Computed values

The band of the Si-O stretch of OH bonded to Si (mixed with the motion of the slab's own bonds; one mode per cell) at the reacting site after the step O-H* + RuCp2 → O-Ru(C5H5)* + CpH on Q³ α-cristobalite SiO2(101) surface (4.9 SiOH nm⁻²) (cell area 1.6 nm²) was studied in rev-vdW-DF2 (remark: the product may have lower forms), where its mean length of the stretching bonds equals 1.641 Å.
The band of the Hf-O stretch of O bonded to Hf and Si (mixed with the motion of the slab's own bonds; one mode per cell) at the reacting site after the step O-H* + Hf(NEtMe)4 → O-Hf(NEtMe)3* + HNEtMe on 2×1-reconstructed (100) face of silicon with each row consisting of identically oriented OH–Si–Si–H dimers (cell area 1.2 nm²) was studied in r2SCAN+rVV10 (remark: the product may have lower forms), where its mean length of the stretching bonds equals 1.961 Å, its Cartesian force constant between the bond's two atoms (along the bond) equals 19.3 eV/Å² and its share of the named motion in the band equals 42 %.